Computed values

| Crystal | Space group | Case | Method | N(E) within ~0.4 eV of E_F [states/eV per atom] |
|---|---|---|---|---|
| Hf4GaN2 | P2_1/m, no. 11 | - | HSE06 | 0.280 |
| Ba2As | I4/mmm, no. 139 | P_As, 1/10 substitution | OFR2 | 0.572 |
| Ta2NbSb | P4_2/mmc, no. 131 | neutral Ta_Nb, periodic cell with 32 atoms | r2SCAN | 0.517 |
| MgRh2In | Fm-3m, no. 225 | Pt_Rh, 1/16 substitution | r2SCAN+rVV10 | 0.303 |